MACE-MPA-0 (machine-learned potential) predicts that RuSi2 in Fm-3m (on the lattice of NiSi2) has a C11 of 186.6 GPa, a C12 of 269.0 GPa and a C44 of 0.43 GPa.
SevenNet-l3i5 (machine-learned potential) predicts that Ba2CrReO6 in Fm-3m has a C11 of 127.6 GPa, a C12 of 143.4 GPa and a C44 of 74.57 GPa.
PET-MAD-S 1.6 (machine-learned potential) gives Ta2Zr3CN4 in I4/mmm a C11 of 402.8 GPa, a C12 of 226.1 GPa, a C13 of 103.5 GPa, a C33 of 482.6 GPa and a C44 of -482.6 GPa.
GGA-PBEsol gives aluminium niobate in P-4m2 (remark: doubtful: the cell is unstable against strain in DFT) a C11 of 383.2 GPa, a C12 of 272.4 GPa, a C13 of 75.09 GPa, a C33 of 288.2 GPa and a C44 of -710.3 GPa.
PET-OMat-S (machine-learned potential) predicts that tetranickel nitride in P-43m has a C11 of 177.4 GPa, a C12 of 177.6 GPa and a C44 of -2.09 GPa.
LDA predicts that SbVC2 in R3m (remark: doubtful: the cell is unstable against strain in DFT) has a C11 of 230.5 GPa, a C12 of 96.36 GPa, a C13 of 8.20 GPa, a C33 of 30.93 GPa and a C44 of -10.62 GPa.
PBE+D3(BJ) gives strontia in P4/nmm (remark: doubtful: the cell is unstable against strain in DFT) a C11 of -33.75 GPa, a C12 of 250.3 GPa, a C13 of -13.63 GPa, a C33 of 69.81 GPa and a C44 of 4.49 GPa.
MACE-MPA-0 (machine-learned potential) predicts that ZnCdNi4O8 in F-43m has a C11 of 146.1 GPa, a C12 of 172.5 GPa and a C44 of 77.57 GPa.